4H-SiC (space group P63mc), +1.2% shear strain between [1-100] and [0001]
functional: GFN1-xTB (tight binding)
calculated band gap: 2.4 eV
experiment: unstrained SiC (4H, P63mc): band gap 3.26 eV (300 K)

Mg<sub>3</sub>Cd<sub>2</sub>HgSe<sub>6</sub> (space group P3m1), at 8 GPa
functional: HSE06
calculated band gap: 2.0 eV

HfNbSnS6 (space group Cm)
functional: TM
calculated band gap: 0.0 eV

Cu<sub>2</sub>InGaS<sub>4</sub> (space group I-42m), at 6 GPa
functional: HSEsol
calculated band gap: 1.6 eV

C<sub>5</sub>H<sub>4</sub>O<sub>3</sub> (space group P2<sub>1</sub>/c), at 4 GPa
functional: rVV10
calculated band gap: 3.1 eV

Nb<sub>2</sub>Co<sub>3</sub>NiSi<sub>6</sub> (space group R3m)
functional: r²SCAN
calculated band gap: 0.0 eV

CrGa (space group Fd-3m)
functional: r2SCAN+SOC
calculated band gap: 0.0 eV

VPt4SSe9 (space group P3m1)
functional: r2SCAN+rVV10
calculated band gap: 0.0 eV

BaIn<sub>4</sub>P<sub>2</sub> (space group C2/m)
functional: HSE06
calculated band gap: 0.0 eV

Ir8Li3HgGe4 (space group I4/mmm)
functional: HSE06
calculated band gap: 0.0 eV

Ba<sub>3</sub>SrPd<sub>4</sub>Te<sub>4</sub> (space group C2), +1.5% biaxial strain in the (010) plane, other dimensions held
functional: LDA
calculated band gap: 0.2 eV

thiourea (thiocarbamide) (space group Pnma), at 8 GPa
functional: DD-r2SCANH
calculated band gap: 4.9 eV

MoSeTe (space group C2/m)
functional: HSE06+D3(BJ)
calculated band gap: 0.0 eV

Rb<sub>3</sub>ClBr<sub>2</sub> (space group P-3m1)
functional: GGA-PBEsol
calculated band gap: 4.3 eV

fct iron platinum, at 8 GPa
functional: HSE03
calculated band gap: 0.0 eV

NbV<sub>2</sub>C<sub>2</sub> (space group R-3m)
functional: GGA-PBEsol
calculated band gap: 0.0 eV